DFT results

OH-terminated amorphous SiO$_2$ (4.1 OH nm⁻²), reaction O-[C2H6ClSi]* + MoO2Cl2 → O-MoOCl2(O[C2H6ClSi])* at a full inhibitor layer of dichlorodimethylsilane (bound by SiMe2Cl2 + H* → SiC2H6Cl* + HCl; 2.8 per nm²), A = 1.45 nm², P = 10 Pa | transition-state theory on rev-vdW-DF2//r2SCAN+rVV10 (remark: not checked against measurements; one patch of a glass that a learned potential made; the slab has a lower form; with estimated vibrations) | log10 of the forward rate constant from the adsorbed state (s⁻¹) at 400 °C: 0.0